Simulation summary

crystal & system & theory & remark & result \\
\hline
reaction acac* → CH3C(CH)O* + CH3CO* on Si-terminated CoSi2(111) & acac: acetylacetonate & harmonic transition-state theory on rev-vdW-DF2 & this method missed its lab check on barriers & base-10 logarithm of the forward reaction rate constant in s⁻¹ at 200 °C 5.1; base-10 logarithm of the forward reaction rate constant in s⁻¹ at 300 °C 6.2; base-10 logarithm of the forward reaction rate constant in s⁻¹ at 400 °C 7.0; log10 of the backward rate constant in site⁻¹ s⁻¹ at 300 °C and unit coverages 2.4 \\
CoI* -> Co* + I* on CoAl(110) terminated by both Al and Co & - & harmonic transition-state theory on rev-vdW-DF2 & this method missed its lab check on barriers; the program warned about an electronic state; no saddle, as the path falls straight to the products & base-10 logarithm of the forward reaction rate constant in s⁻¹ at 200 °C 10.7; base-10 logarithm of the forward reaction rate constant in s⁻¹ at 300 °C 10.9; base-10 logarithm of the forward reaction rate constant in s⁻¹ at 400 °C 11.1; log10 of the backward rate constant in site⁻¹ s⁻¹ at 300 °C and unit coverages 8.8 \\
CO_ad → C_ad + O_ad on the (111) surface of Rh & - & harmonic transition-state theory on rev-vdW-DF2 & this method missed its lab check on barriers & base-10 logarithm of the forward reaction rate constant in s⁻¹ at 200 °C -16.9; base-10 logarithm of the forward reaction rate constant in s⁻¹ at 300 °C -11.8; base-10 logarithm of the forward reaction rate constant in s⁻¹ at 400 °C -8.2; log10 of the backward rate constant in site⁻¹ s⁻¹ at 300 °C and unit coverages -2.7; log10 γ at 300 °C, γ = reaction probability per gas-surface collision -9.9 \\
the reaction CH3N(CH)CH* → CH3NCH* + CH* on Ir(111) & - & harmonic transition-state theory on rev-vdW-DF2 & this method missed its lab check on barriers & base-10 logarithm of the forward reaction rate constant in s⁻¹ at 200 °C 4.2; base-10 logarithm of the forward reaction rate constant in s⁻¹ at 300 °C 5.7; base-10 logarithm of the forward reaction rate constant in s⁻¹ at 400 °C 6.8; log10 of the backward rate constant in site⁻¹ s⁻¹ at 300 °C and unit coverages -0.2 \\
surface reaction cyclo[CH(SiCl)CHCHCHCH](ads) → cyclo[CH(Si)CHCHCHCH](ads) + Cl(ads) on NiSi(111) with mixed Ni/Si termination & - & harmonic transition-state theory on optB88-vdW//rev-vdW-DF2 & the same calculation in rev-vdW-DF2 missed its lab check on barriers & base-10 logarithm of the forward reaction rate constant in s⁻¹ at 200 °C 8.8; base-10 logarithm of the forward reaction rate constant in s⁻¹ at 300 °C 9.5; base-10 logarithm of the forward reaction rate constant in s⁻¹ at 400 °C 10.1; log10 of the backward rate constant in site⁻¹ s⁻¹ at 300 °C and unit coverages 3.5 \\
Mo(NH)F₃* rearrangement to Mo(HF)NF₂* over Mo/N-terminated β-Mo₂N(001) & - & harmonic transition-state theory on r2SCAN+rVV10//rev-vdW-DF2 & the same calculation in rev-vdW-DF2 missed its lab check on barriers & base-10 logarithm of the forward reaction rate constant in s⁻¹ at 200 °C -9.5; base-10 logarithm of the forward reaction rate constant in s⁻¹ at 300 °C -5.5; base-10 logarithm of the forward reaction rate constant in s⁻¹ at 400 °C -2.7; 300 °C reverse rate constant, log10(k/s⁻¹) 10.2 \\
MoF₂* dissociation to MoF* + F* at the (111) surface of molybdenum & - & harmonic transition-state theory on rev-vdW-DF2 & this method missed its lab check on barriers & base-10 logarithm of the forward reaction rate constant in s⁻¹ at 200 °C 9.8; base-10 logarithm of the forward reaction rate constant in s⁻¹ at 300 °C 10.4; base-10 logarithm of the forward reaction rate constant in s⁻¹ at 400 °C 10.8; log10 of the backward rate constant in site⁻¹ s⁻¹ at 300 °C and unit coverages 10.9 \\
elementary step CCHOH* + O* → CCHO* + OH* on Ru(0001) & - & harmonic transition-state theory on r2SCAN+rVV10//rev-vdW-DF2 & the same calculation in rev-vdW-DF2 missed its lab check on barriers & log10 k_fwd (s⁻¹ per site, unit coverages) at 200 °C 7.5; log10 k_fwd (s⁻¹ per site, unit coverages) at 300 °C 8.6; log10 k_fwd (s⁻¹ per site, unit coverages) at 400 °C 9.4 \\